Computed values

| compound | space group | case | method | spin-up minus spin-down electron count in the atom's Voronoi cell [electrons] |
|---|---|---|---|---|
| 4H-SiC | P63mc | P on Si's site next to vanadium (V, which isn't a vacancy) on Si's site, 4H polytype, charge +1, spin 1/2, on the quasi-cubic site of Si and the quasi-cubic site of Si, about C1 symmetry, nucleus: P with 4 C at 1.78 to 1.82 Å, part of the defect, 3.12 Å from the atom with the most spin | PBEsol on HSE06 geometries | 0.015 |
| m-hafnium dioxide | - | defect pair of a substitutional Al impurity at the Hf site and a substitutional W impurity at the Hf site (AlHf–WHf), charge 0, spin 1/2, about C1 symmetry, nucleus: Hf with 7 O at 2.03 to 2.31 Å, 3.49 Å from the atom with the most spin | DD-PBE0 on HSE06 geometries | 0.003 |